Simulation summary

Formula & Symmetry & Case & Functional & Remark & Defect formation energy [eV] \\
\hline
NbCo4Ag & F-43m & neutral H at an interstitial site (H_{i}), 24-atom cell, from the pure elements & LDA & doubtful: it includes the strain energy of another functional's geometry & -0.25 \\
Y3RuO6 & R-3 & neutral Y antisite on the Ru site (YRu) (site 1 of 2), 40-atom cell, from the pure elements & HSE06 & doubtful: it includes the strain energy of another functional's geometry & -2.54 \\
NiSiO3 & C2/c & neutral Ni vacancy (4-fold site), 40-atom cell, from the pure elements & PBEsol & - & 1.42 \\
In5AlAs6 & P-1 & neutral In vacancy (site 1 of 3), 36-atom cell, from the pure elements & rev-vdW-DF2 & doubtful: it includes the strain energy of another functional's geometry & 0.84 \\
YAlGe2O7 & C2 & neutral O interstitial (O_{i}), 33-atom cell, from the pure elements & PBEsol & - & 1.15 \\
Hf2Ti2VN5 & R-3m & neutral Hf antisite on the vanadium site (Hf_{V}), 40-atom cell, from the pure elements & r2SCAN & doubtful & -1.65 \\
Nb2MoRu & Fm-3m & neutral Ru vacancy (VRu), 32-atom cell, from the pure elements & PBEsol & - & 3.00 \\
SrNb7O9 & P4/mmm & neutral Nb vacancy (VNb) (site 1 of 3), 34-atom cell, from the pure elements & MS1 & doubtful: it includes the strain energy of another functional's geometry & 1.40 \\
Sr2Pt3InGe4 & P-4m2 & neutral Sr vacancy (VSr), 30-atom cell, from the pure elements & r2SCAN+SOC & doubtful: it includes the strain energy of another functional's geometry & 3.82 \\
triiron carbide & P6322 & neutral Fe vacancy (VFe), 24-atom cell, C-rich & PBEsol & - & 2.11 \\
YPd5Ga & P4/mmm & neutral Ga interstitial, 28-atom cell, from the pure elements & PET-OMAD-S (machine-learned potential) & - & -1.88 \\
SrMg11Ni & P-1 & neutral Mg vacancy (VMg) (next to 10 Mg), 26-atom cell, from the pure elements & SevenNet-l3i5 (machine-learned potential) & - & 0.48 \\
YScNb2Ge2 & P4mm & neutral Sc antisite on the Y site (ScY), 24-atom cell, from the pure elements & r2SCAN & - & 0.09 \\
BaIr & P63/mmc & neutral C at an interstitial site (C_{i}), 32-atom cell, Ba-rich & PET-OMat-S (machine-learned potential) & - & 1.46 \\
CaLa2Si2 & P4/mbm & neutral La vacancy, 30-atom cell, from the pure elements & LDA & doubtful: it includes the strain energy of another functional's geometry & 3.57 \\
AlB7P6As2 & P3m1 & neutral B interstitial (B_{i}), 48-atom cell, from the pure elements & PBEsol & - & 0.37 \\
clinohedrite (CaH2ZnSiO5) & - & neutral Si vacancy (VSi), 40-atom cell, from the pure elements & PBEsol & - & 12.60 \\
NaCuClI & P3m1 & neutral Cu vacancy (VCu), 36-atom cell, from the pure elements & N12 & doubtful: it includes the strain energy of another functional's geometry & 0.00 \\
Y4SbAsSe2 & P2/m & neutral Y interstitial (Y_{i}), 32-atom cell, from the pure elements & r2SCAN & - & 4.60 \\
Zr2MoB6 & P6/mmm & neutral B vacancy (VB), 27-atom cell, from the pure elements & HSE06 & doubtful: it includes the strain energy of another functional's geometry & 2.04 \\
Nb2MoGa2 & P4/mbm & neutral H at an interstitial site (H_{i}), 30-atom cell, from the pure elements & r2SCAN-L & doubtful: it includes the strain energy of another functional's geometry & -0.36 \\
ordered Ga0.5Al0.5P & C2 & neutral Al vacancy (VAl) (site 1 of 4), 32-atom cell, from the pure elements & PET-OMat-S (machine-learned potential) & - & 4.81 \\
ZrIr2In & P4/mmm & neutral Ir-on-In antisite, 32-atom cell, from the pure elements & rev-vdW-DF2 & doubtful: it includes the strain energy of another functional's geometry & -1.33 \\
ZrSnSe2S2 & P-4 & neutral Sn vacancy (VSn) (next to 4 Se), 24-atom cell, from the pure elements & LDA & doubtful: it includes the strain energy of another functional's geometry & 2.04 \\